monoclinic Sn4GeSi3 (Pm), -1% uniaxial strain along [010] by DFT (PBE) => density of states within about 0.2 eV of the Fermi level 0.084 states/eV per atom, energy relative to the unstrained cell 0.718 meV/atom, uniaxial stress, positive in tension -0.737 GPa
tetragonal hafnium germanate (P-4m2) by GW (G0W0 from PBE) => calculated band gap 2.2 eV
Ga2AlN3 (Immm), -1% uniaxial strain along [001] by r2SCAN meta-GGA => lattice constant a 2.941 Å, lattice constant b 4.187 Å, lattice constant c 8.752 Å, density 6.424 g/cm³, mean distance to the nearest neighbour 2.054 Å, shortest distance from N to its first shell of neighbours 2.035 Å
monoclinic Na5MnO5 (C2/c), spins alternating (001) planes by DFT (PBE) => net magnetic moment 0.0 μB per atom
monoclinic TiV2NbO8 (C2/m), +2.4% biaxial strain in the (010) plane, other dimensions held by DFT (PBEsol) => net magnetic moment 0.2 μB per atom
InF3 (Pm-3m), -1% biaxial strain in the (110) plane by GW (G0W0 from PBE) => calculated smallest direct gap 7.756 eV [experimental value: unstrained InF3 (R-3c): band gap = 8.2 eV]
rhombohedral Zn2SnGeO6 (R3), -4.5% biaxial strain in the (0001) plane, other dimensions held by rigid-ion Morse (force field) => energy relative to the unstrained cell 72.77 meV/atom, mean in-plane stress, positive in tension -28.24 GPa
trigonal W2S3Se (P3m1), +2% uniaxial strain along [11-20] by DFT (PBE) => hole mass (harmonic mean over directions) 0.637 m_e